Computed values

amorphous ternary oxide containing indium and zinc in a mole ratio of 1 to 3, Zn atom (bonded to 4 O; 3.67 Å from the defect) at an O vacancy (charge 0; the missing O was bonded to 2 In and 2 Zn; nearest metals Zn at 1.8 Å, In at 2.2 Å, In at 2.2 Å, Zn at 2.4 Å and Zn at 3.1 Å)
functional: r2SCAN
remark: not checked against measurements; a learned potential made the glass; it may ionize in a larger cell; with the core hole its sign may differ
initial-state Zn 1s core-level binding energy shift relative to the Zn average in the defect-free film: 0.00 eV
ΔE_B(Zn 1s, initial state) with respect to the same site in the defect-free cell: 0.07 eV

gas-phase ion-pair formation e⁻ + MnCp(CO)(PH3) → MnCp(CO)⁻ + PH3⁺ + e⁻
functional: B2GP-PLYP-D3(BJ)//ωB97X-D3(BJ)
remark: not checked against measurements; a ground state's spin is unsure; spin-contaminated
thermodynamic threshold (T = 0 K): 10.02 eV

amorphous Ga2O3, O atom (bonded to 4 Ga; to 3 Ga without the defect; 2.51 Å from the defect) at interstitial H (charge -1; as H on metal; nearest metals Ga at 1.6 Å, Ga at 1.8 Å, Ga at 3.3 Å, Ga at 3.3 Å and Ga at 3.4 Å)
functional: r2SCAN
remark: such values missed their lab check; a learned potential made the glass; usually not the lowest form at this charge
oxygen-17 quadrupolar coupling C_Q: 2.76 MHz
electric-field-gradient (EFG) asymmetry η: 0.41

Al2SiO5 with an amorphous structure, reaction Si-O + HCl → Si-Cl + H-O of one molecule with one Si-O bond, one typical bond, r = 1.61 Å, θ(Si–O–Si) = 144°, nearest neighbors of attacked Si: 4 O, of leaving O: 2 Si
functional: transition-state theory on r²SCAN+rVV10
remark: not checked against measurements; a learned potential made the glass; other bonds change too; may be several orders of magnitude too high; the search is unsure in glasses with a metal; includes the molecule's move from another atom, where it may react more easily; rough, as the saddle's unstable mode wasn't resolved; no tunnelling or back reaction
log₁₀ of the elementary-step rate constant in s⁻¹ once the molecule has reached the bond, at 25 °C: -35.5

gallium-doped Hf0.5Zr0.5O2 in the polar Pca2_1 phase, Ga on 12.5% of cation sites with compensating V_O on 3.12% of O sites, (001) film, -2% biaxial strain, Hf14Zr14Ga4O62 SQS cell, homogeneous polarization switching with polar and spacer layers interchanged
functional: PBEsol
remark: the same calculation in r2SCAN+rVV10 missed its lab check; real films switch at far lower fields
homogeneous-switching coercive field from the path's steepest slope, forward: 9.0 MV/cm
ideal coercive field from the steepest point of the switching energy profile, backward: 18.5 MV/cm

Si(100)-(2×1), with one OH and one H on each dimer, and every OH on the same side of the row, band of the umbrella of CH3 bonded to Si (3 modes per cell) at the reacting site after the step O-H* + SiMe3(NMe2) → O-SiMe3* + HNMe2, 1.2 nm² cell
functional: PBEsol
remark: not checked against measurements; the product may have lower forms
out-of-plane IR intensity per cell: 19 km/mol

hydroxylated (-111) surface of monoclinic ZrO2 with 4.5 bridging OH groups per nm², N atom (bonded to 3 F, and to Zr of the surface) of intact adsorbed NF3, adsorbate coverage of 0.75 per nm²
functional: HSE06 ΔSCF on r²SCAN+rVV10 geometries
remark: its lab check passed, but had no case like this; at best metastable, as a reacted form is lower; less sure, as electrons probably drifted into a level that the hole pulls down; functionals disagree widely
N 1s core-level binding energy (CLBE, from the surface's pre-adsorption vacuum level, aligned to one measured peak): 412.96 eV

model of the nitrided SiO2–4H-SiC(11-20) interface, Si atom (bonded to 1 H at 1.49 Å and 4 O at 1.67 to 1.75 Å; bonded to the added H; 3.5 Å into the amorphous SiO2 from the interface) at interstitial H (charge -1; 3.5 Å into the amorphous SiO2 from the interface) in a stack
functional: HSE06
remark: one small model of the interface
q_IAO(Si) in the ground state: 1.53 e

amorphous ternary oxide containing indium and zinc in a mole ratio of 1 to 5, O atom (bonded to 4 Zn; 3.85 Å from the defect) at interstitial H (charge -1; as a hydroxyl; nearest metals Zn at 2.3 Å, Zn at 2.3 Å, Zn at 2.5 Å, Zn at 2.5 Å and In at 2.6 Å)
functional: r2SCAN
remark: not checked against measurements; a learned potential made the glass; it may ionize in a larger cell; metals trap two of the electrons, and in HSE06 such forms are almost never as stable as charge +1; without the cell's charged background, about 0.2 eV higher per unit of positive charge; with the core hole its sign may differ
initial-state O 1s core-level binding energy shift relative to the O average in the defect-free film: 0.09 eV
ΔE_B(O 1s, initial state) with respect to the same site in the defect-free cell: 0.57 eV

interstitial Cu near the interface of SiO2 on Si(001) (model 2), 2.7 Å into the Si from interface 1, bonded to 1 O + 6 Si at charge +1, bonded to 1 O + 1 Si at charge -1, Fermi level at the VBM of Si, against fcc Cu
functional: HSE06
remark: one site in one model; a hybrid's energy for a metal is a doubtful reference; not checked against measurements
E_f (q = +1): 0.77 eV
E_f (q = 0): 1.87 eV

SiC [P63mc, no. 186], cleavage fracture on (0001) planes, wurtzite, asymmetric cut between planes 1.90 Å apart, Si outermost on one half, C on the other
functional: r2SCAN
rigid decohesion energy at an opening of 0.15 Å: 0.292 J m⁻²
rigid decohesion energy at an opening of 0.3 Å: 0.955 J m⁻²
rigid decohesion energy at an opening of 0.45 Å: 1.774 J m⁻²
rigid decohesion energy at an opening of 0.53 Å: 2.233 J m⁻²
rigid decohesion energy at an opening of 0.6 Å: 2.635 J m⁻²
rigid decohesion energy at an opening of 0.8 Å: 3.744 J m⁻²

first TS of the aqueous Zn(OH)(H2O)2-SeH + HF reaction (Zn-Se bond breaking, cluster model of ZnSe), 3 further explicit waters, etchant at 1 mol/L, a path on which the metal first binds the new group; at this point: Zn-F forms
functional: ωB97M-V/SMD//B3LYP-D4
WBI of the Zn–Se bond to the leaving group: 0.32
net atomic charge of the zinc centre from intrinsic atomic orbitals: 1.49 e
IAO charge q(Se) of the leaving atom: -0.84 e
WBI(Zn–F, forming): 0.06

Ta5N6 [P63/mcm, no. 193], substitutional Os on the N site
functional: optB86b-vdW on r²SCAN geometries
remark: not checked against measurements
solution energy of Os relative to bulk Os and N2: 5.54 eV

one H2 molecule on free-standing graphene with a 16-atom hole (four rings, fused as in pyrene) whose 10 rim atoms are replaced by O, physisorbed
functional: r²SCAN+rVV10
centre-of-mass distance to the sheet's mid-plane: 2.21 Å
radial distance of the mass center from the surface normal through the defect center: 2.75 Å
acute angle between the molecule's axis and the sheet's normal: 28 °
net molecular charge (Bader): 0.00 e
shortest H(molecule)–O(sheet) distance: 2.74 Å
intramolecular H–H distance: 0.743 Å

corundum (Al2O3), Zn–Zn complex (Zn_{Al}–Zn_{Al}), charge 0, spin 1, about Ci symmetry, nucleus: O with 4 Al at 1.87 to 2.01 Å, 2.59 Å from the atom with the most spin, mean of 2 alike
functional: PBEsol on HSE06 geometries
remark: HSE06, which gave the structure, may spread the hole too far
isotropic part of the ¹⁷O hyperfine tensor: -2.68 MHz
¹⁷O anisotropic hfi parameter (A∥ − a)/2: -5.21 MHz
¹⁷O quadrupole coupling constant: 1.43 MHz
atomic spin population (Voronoi partitioning): 0.064 electrons

m-HfO2(-111) (bare, then O exchanged for 2 F, 3.1/nm²), recoil ejection of Hf from the surface, 0 K, 1.31 nm² cell, Hf kicked outward along the normal, 4 Hf-O and 3 Hf-F bonds to the surface, 1.78 Å below the topmost atom
functional: HSE06 on r²SCAN geometries
remark: not checked against measurements
unrelaxed removal energy of neutral Hf (all atoms fixed): 26.23 eV